Simulation summary

| compound | symmetry | system | theory | remark | classical capture barrier from the configuration-coordinate curves (hole capture at charge -3) [eV] | Marcus capture barrier (hole capture at charge -3) [eV] |
|---|---|---|---|---|---|---|
| monoclinic HfO2 | P21/c | vacancy of Hf, net spin 0 μB at charge -2 and 1 μB at charge -3, in a metastable form at charge -3 | HSE06 hybrid DFT | one charge is never the lowest (negative U); the carrier changes its orbital on the way; one vibration describes it poorly; the host also self-traps holes; from an extrapolated curve; such barriers missed their lab check, and real ones can be far lower | 0.32 | 0.09 |